Calculated properties

With r²SCAN+rVV10, we obtain for Sb2Te2Se(0001) on GaF3(01-12) a work of interfacial separation of 0.230 J m⁻², a minimum atom–atom distance between film and substrate of 3.07 Å and an interfacial dipole energy of -0.989 eV.
With r²SCAN+rVV10, we obtain for TiAl(101) on Nb2O5(100) (remark: this method failed a lab check: work of separation) a work of interfacial separation of 3.51 J m⁻².
With r²SCAN+rVV10, we obtain for CuCl(110) on ScAlO3(001) a work of interfacial separation of 0.962 J m⁻², a minimum atom–atom distance between film and substrate of 1.89 Å and an interfacial dipole energy of 0.965 eV.
Calculations on TiAlN2(001) [rock salt (100)] on Au(100), lattice match 2 with r²SCAN+rVV10 yield a work of interfacial separation of 2.33 J m⁻², a minimum atom–atom distance between film and substrate of 2.71 Å and a contact potential of -3.56 eV.